DFT results

Compound; Symmetry; Case; Functional; Remark; Result
rearranged form of bare C54-TiSi2(001), after adsorbing 3.8 N per nm²; -; removal of one surface atom as Ti(g), 1.57 nm² cell; r2SCAN+rVV10; "not checked against measurements; a rebuilt layer, which a real surface needn't reach; an upper bound"; removal energy (at the easiest site found, with any ligands taken from the surface) 7.73 eV
rutile SnO₂; -; (N_O–N_O) defect complex, q = +1, S = 1/2, approximately C1 symmetry; r2SCAN on HSE06 geometries; this charge is never the stable one; "net spin on all the N atoms 0.83 electrons; net spin on all the O atoms 0.12 electrons; net spin on all the Sn atoms 0.04 electrons"
orthorhombic Rh1 Si1; #62; Pᵢ, another low-energy configuration, substitutional P on the Si sublattice with the ejected Si left off-lattice, P with 6 Rh and 1 Si neighbors and 0.21 Å from the closest Si site of the perfect crystal; DFT (r2SCAN); -; "Bader charge of P -0.09 e; Bader volume of P 12.9 Å³"
amorphous indium gallium zinc oxide with an atomic ratio of In:Ga:Zn = 10:1:1; -; random O atom, non-defective; LAK with a full core hole on r2SCAN geometries; "such values missed their lab check; a learned potential made the glass"; "onset of the O K-edge absorption (where the cross-section reaches 0.25 Mb, with 1 eV broadening, calibrated to ZnO's measured peak, mean over 56 sites) 531.47 eV; onset of the O K-edge absorption (where the cross-section reaches 0.25 Mb, with 1 eV broadening, calibrated to ZnO's measured peak, lowest of 56 sites) 530.81 eV; onset of the O K-edge absorption (where the cross-section reaches 0.25 Mb, with 1 eV broadening, calibrated to ZnO's measured peak, highest of 56 sites) 532.30 eV; scatter (1σ) of the onset of the O K-edge absorption (over 56 sites) 0.39 eV; onset of the O K-edge absorption (where the cross-section reaches 0.25 Mb, with 1 eV broadening, calibrated to ZnO's measured peak, mean over the 5 sites where it's bonded to 2 In and 1 Ga) 531.52 eV; onset of the O K-edge absorption (where the cross-section reaches 0.25 Mb, with 1 eV broadening, calibrated to ZnO's measured peak, mean over the 3 sites where it's bonded to 2 In and 1 Zn) 530.99 eV"